Simulation summary

DD-PBE0 on r2SCAN geometries run on interstitial Sc atom in amorphous hydrogenated silicon carbonitride, a-SiCN:H, containing 39 at.% H, +2 charge state, Fermi level at the middle of the gap, averaged over supercells using the most stable site in each (remark: not checked against measurements; the glass is a bond-switching model; the glass settled further in some cells) finished: incorporation energy relative to an isolated Sc atom = -2.39 eV
optB86b-vdW on r2SCAN geometries run on nickel monoaluminide in Pm-3m, no. 221, Pd-for-Al substitution (Pd_Al), chemical potentials bounded by the elemental phases or spontaneous vacancy formation, competing compounds not considered (remark: not checked against measurements) finished: dissolution energy of Pd from bulk Pd (Ni-rich) = -0.47 eV, dissolution energy of Pd from bulk Pd (Al-rich) = 0.59 eV
PBEsol on r2SCAN geometries run on nickel monosilicide in Pnma, no. 62, Pt-for-Ni substitution (Pt_Ni) (remark: not checked against measurements) finished: heat of solution of platinum (references: bulk Pt and bulk Ni) = -0.14 eV
optB86b-vdW on r2SCAN geometries run on titanium disilicide in Fddd, no. 70, Pt-for-Si substitution (Pt_Si) (remark: not checked against measurements) finished: heat of solution of platinum (references: bulk Pt and bulk Si) = 0.68 eV
DD-PBE0 on r2SCAN geometries run on an extra Ca atom in amorphous SiO2, charge +1, Fermi level at mid-gap, mean over cells' lowest sites (remark: not checked against measurements; a learned potential made the glass) finished: incorporation energy relative to an isolated Ca atom = -3.05 eV
r²SCAN run on interstitial Na in amorphous Al2SiO5, +1 charge state, Fermi level at the middle of the gap, averaged over supercells using the most stable site in each (remark: not checked against measurements; a learned potential made the glass) finished: solution energy relative to bulk Na = -2.38 eV, incorporation energy relative to an isolated Na atom = -3.45 eV
optB86b-vdW on r2SCAN geometries run on molybdenum mononitride in Pnma, no. 62, Ti interstitial (Ti_i) (remark: not checked against measurements; the perfect host can distort, which makes this less sure) finished: solution energy of Ti relative to bulk Ti = 5.38 eV
r²SCAN run on trinickel silicide in Pm-3m, no. 221, F interstitial (F_i), lowest-energy site, F coordinated by 1 Si and 3 Ni, F from HF with H2 as by-product (remark: not checked against measurements) finished: heat of solution without zero-point correction = 4.54 eV, solution energy E_sol including zero-point energy = 4.51 eV
rev-vdW-DF2 on r2SCAN+rVV10 geometries run on H-free amorphous silicon oxycarbide with 9 at.% C (Si42C10O64 model), one triplet O2 molecule, energetically preferred site in one glass model, centered 3.04 Å from the nearest atom of the unperturbed network, closest approach O–O at 3.04 Å (remark: not checked against measurements; the glass is a bond-switching model; the search can miss sites where the gas takes an electron or reacts) finished: incorporation energy E_inc (free-gas reference, negative means bound) = -0.25 eV
RPBE on r2SCAN geometries run on tungsten mononitride in Pm-3m, no. 221, Ti interstitial (Ti_i) (remark: not checked against measurements) finished: solution energy of Ti relative to bulk Ti = -2.22 eV
r2SCAN+rVV10 on rescaled r2SCAN geometries run on molybdenum in Im-3m, no. 229, Cl–vacancy complex, Cl coordinated by 9 Mo, vacancy formation energy included, Cl referenced to gas-phase Cl2 (remark: not checked against measurements) finished: heat of solution without zero-point correction = 3.02 eV, ZPE-corrected solution energy (ZPE from r2SCAN) = 3.04 eV
HSE06 on r2SCAN geometries run on extra calcium atom in amorphous SiOₓ where x = 1.5, +1 charge state, Fermi level at the middle of the gap, averaged over supercells using the most stable site in each (remark: not checked against measurements; the glass is a bond-switching model; the glass settled further in some cells) finished: incorporation energy relative to an isolated Ca atom = -1.93 eV
RPBE on rescaled r2SCAN geometries run on TiSi in Pnma, C trapped at a vacancy of Si, C next to 7 Ti and 2 Si, including the vacancy's formation, C taken from CH4 with release of H2, removed Si referred to the pure element (remark: not checked against measurements) finished: heat of solution without zero-point correction = 3.44 eV, ZPE-corrected solution energy (ZPE from r2SCAN) = 2.84 eV
r²SCAN run on TaC in Fm-3m, Pt on C's site (remark: not checked against measurements) finished: heat of solution of platinum (references: bulk Pt, diamond-phase carbon) = 4.12 eV
RPBE on r2SCAN geometries run on CoSi2 in Fm-3m, Al on Si's site, rich limits set by the pure elements or spontaneous vacancies, ignoring other compounds (remark: not checked against measurements) finished: dissolution energy of Al from bulk Al (Co-rich) = -0.49 eV, dissolution energy of Al from bulk Al (Si-rich) = 0.13 eV
r2SCAN on r2SCAN+rVV10 geometries run on amorphous Si:H at 10 at.% H concentration (cell composition H12Si108), one N2 molecule, site of lowest insertion energy in one supercell, nearest atom of the unperturbed glass 2.22 Å from its center, tightest contact N–H 2.42 Å (remark: not checked against measurements; a learned potential made the glass; for the intact gas, which may also react with the glass) finished: incorporation energy E_inc (free-gas reference, negative means bound) = 0.41 eV
rev-vdW-DF2 on r2SCAN+rVV10 geometries run on carbon-bridged OSG (SiCOH) with bridging CH2:O = 1:3 (model Si32C16O48H32), one He atom, site of lowest insertion energy in one supercell, nearest atom of the unperturbed glass 2.35 Å from its center, tightest contact He–H 2.42 Å (remark: not checked against measurements; the glass is a bond-switching model) finished: incorporation energy E_inc (free-gas reference, negative means bound) = -0.03 eV
rev-vdW-DF2 on r2SCAN+rVV10 geometries run on porous organosilicate glass (SiCOH) with two methyl groups to three Si (modelled as Si27C18O45H54), one CO molecule, at one cell's lowest site, centred 2.81 Å from the nearest atom of the undisturbed glass, closest contact C to H 2.84 Å (remark: not checked against measurements; the glass is a bond-switching model) finished: incorporation energy E_inc (free-gas reference, negative means bound) = -0.22 eV
DD-PBE0 on r2SCAN geometries run on interstitial Rh in amorphous HfSiO4, -1 charge state, Fermi level at the middle of the gap, averaged over supercells using the most stable site in each (remark: not checked against measurements; a learned potential made the glass) finished: incorporation energy relative to an isolated Rh atom = -0.76 eV
PBEsol on r2SCAN geometries run on interstitial Cu in amorphous La2Si2O7, defect charge 0, energetically preferred site of each cell, arithmetic mean over cells (remark: not checked against measurements; a learned potential made the glass; charge or spin leaves the guest in some cells) finished: solution energy relative to bulk Cu = 2.44 eV, incorporation energy relative to an isolated Cu atom = -1.64 eV
r2SCAN+rVV10 run on amorphous SiO2, one He atom, at one cell's lowest site, centred 3.23 Å from the nearest atom of the undisturbed glass, closest contact He to O 3.23 Å (remark: not checked against measurements; a learned potential made the glass) finished: incorporation energy E_inc (free-gas reference, negative means bound) = -0.04 eV, zero-point vibrational energy (ZPVE) correction to the solution energy = 0.01 eV
PBEsol on r2SCAN geometries run on extra indium atom in a bond-switched, ordinary-density glassy SiO2 model, +2 charge state, Fermi level at the middle of the gap, averaged over supercells using the most stable site in each (remark: not checked against measurements; the glass is a bond-switching model) finished: solution energy relative to bulk In = 3.83 eV, incorporation energy relative to an isolated In atom = 1.11 eV
RPBE on r2SCAN geometries run on an extra Mo atom in amorphous WN, relaxed from the largest voids, mean over sites (remark: not checked against measurements; a learned potential made the glass) finished: solution energy relative to bulk Mo = 0.19 eV
RPBE on r2SCAN geometries run on scandium trialuminide in Pm-3m, no. 221, W-for-Al substitution (W_Al), chemical potentials bounded by the elemental phases or spontaneous vacancy formation, competing compounds not considered (remark: not checked against measurements) finished: dissolution energy of W from bulk W (Al-rich) = 1.22 eV, dissolution energy of W from bulk W (Sc-rich) = 0.64 eV
optB86b-vdW on r2SCAN geometries run on titanium trialuminide in I4/mmm, no. 139, Cu-for-Al substitution (Cu_Al), most stable of the symmetry-inequivalent sites (remark: not checked against measurements) finished: heat of solution of copper (references: bulk Cu and bulk Al) = 0.72 eV
PBEsol on r2SCAN geometries run on interstitial In atom in amorphous hydrogenated silicon carbonitride, a-SiCN:H, containing 39 at.% H, defect charge 0, energetically preferred site of each cell, arithmetic mean over cells (remark: not checked against measurements; the glass is a bond-switching model) finished: solution energy relative to bulk In = 1.86 eV, incorporation energy relative to an isolated In atom = -0.86 eV
r²SCAN run on VSi2 in P6222, interstitial H, most stable site, H next to 2 V and 2 Si, H taken from H2 gas (remark: not checked against measurements) finished: heat of solution without zero-point correction = 0.93 eV, solution energy E_sol including zero-point energy = 1.02 eV
PBEsol on r2SCAN geometries run on ditantalum nitride in P-31m, no. 162, Au-for-Ta substitution (Au_Ta) (remark: not checked against measurements) finished: heat of solution of gold (references: bulk Au and bulk Ta) = 3.41 eV
HSE06 on r2SCAN geometries run on interstitial Al in OH-containing a-SiO2 at one OH group per six Si, +1 charge state, Fermi level at the middle of the gap, averaged over supercells using the most stable site in each (remark: not checked against measurements; the glass is a bond-switching model; the glass settled further in some cells) finished: incorporation energy relative to an isolated Al atom = -4.84 eV
r2SCAN+rVV10 on r2SCAN geometries run on interstitial Ru in amorphous Ta3N5, +3 charge state, Fermi level at the middle of the gap, averaged over supercells using the most stable site in each (remark: not checked against measurements; a learned potential made the glass; the glass settled further in some cells) finished: solution energy relative to bulk Ru = -0.42 eV, incorporation energy relative to an isolated Ru atom = -7.09 eV
r²SCAN run on tantalum mononitride in P-6m2, no. 187, Mo-for-Ta substitution (Mo_Ta) (remark: not checked against measurements) finished: heat of solution of molybdenum (references: bulk Mo and bulk Ta) = 1.52 eV
PBEsol on r2SCAN geometries run on molybdenum phosphide in P-6m2, no. 187, Ru-for-Mo substitution (Ru_Mo), chemical potentials bounded by the elemental phases or spontaneous vacancy formation, competing compounds not considered (remark: not checked against measurements) finished: dissolution energy of Ru from bulk Ru (Mo-rich) = 0.94 eV, dissolution energy of Ru from bulk Ru (P-rich) = -0.58 eV